Calculated properties

SiO2 on Si3N4 (model 2), mean line of the regular Si atoms inside the amorphous Si3N4 in a stack
functional: PBEsol on HSE06 geometries
remark: one small model of the interface; the frozen core made Si's shifts 12% too large in test molecules
standard deviation over atoms of the initial-state Si 2p shift: 0.27 eV

SiO2 on the polar planes of SiC (4H polytype, model 4), mean line of the regular Si atoms inside the amorphous SiO2 in a stack
functional: PBEsol on HSE06 geometries
remark: one small model of the interface; the frozen core made Si's shifts 12% too large in test molecules
standard deviation over atoms of the initial-state Si 2p shift: 0.20 eV

SiO2-covered Si(001), mean line of the regular Si atoms inside the amorphous SiO2 in a stack
functional: PBEsol on HSE06 geometries
remark: one small model of the interface; the frozen core made Si's shifts 12% too large in test molecules
standard deviation over atoms of the initial-state Si 2p shift: 0.13 eV